Computed values

compound, system, theory, remark, D_0 [eV]
cleavage of the SiH₂I–H bond in gas-phase SiH₃I, -, CCSD(T)//ωB97X-D3(BJ), not checked against measurements, 3.81
Cu + F dissociation channel of the isolated CuF molecule, -, CCSD(T)//ωB97X-D3(BJ), not checked against measurements, 4.25
ZnCl₂ + H₂O dissociation channel of the isolated ZnCl₂(OH₂) molecule, -, CCSD(T)//ωB97X-D3(BJ), not checked against measurements, 0.58
gas-phase dissociation RuMe(CO)2 → RuMe(CO) + CO, -, ωB97M-V//ωB97X-D3(BJ), not checked against measurements, 1.54
gas-phase dissociation Ir(MeCp)(C2H4) → Ir(MeCp) + C2H4, -, r2SCAN-D4//ωB97X-D3(BJ), not checked against measurements, 3.07
gas-phase dissociation Co(EtCp) → Co + EtCp, -, r2SCAN-D4//ωB97X-D3(BJ), not checked against measurements, 2.74
gas-phase dissociation SnMe3Et → SnMe3 + C2H5, -, ωB97M-V//ωB97X-D3(BJ), not checked against measurements, 2.79
cleavage of the CF₃CF₂CFCF₂CF₃–F bond in gas-phase C₅F₁₂, parent molecule: perfluoropentane, B2GP-PLYP-D3(BJ)//ωB97X-D3(BJ), not checked against measurements, 4.71
gas-phase dissociation VO(OiPr)3 → V(OiPr)3 + O, -, B2GP-PLYP-D3(BJ)//ωB97X-D3(BJ), not checked against measurements, 7.05
the gas-phase dissociation n-C4H10 → C2H5 + C2H5, parent molecule: butane, r2SCAN-D4//ωB97X-D3(BJ), not checked against measurements, 3.28
gas-phase dissociation Ru(OMe)2 → Ru(OMe) + OCH3, -, r2SCAN-D4//ωB97X-D3(BJ), not checked against measurements, 3.48
the gas-phase dissociation PhCOOH → Ph + HOCO, parent molecule: benzoic acid, ωB97M-V//ωB97X-D3(BJ), not checked against measurements, 4.67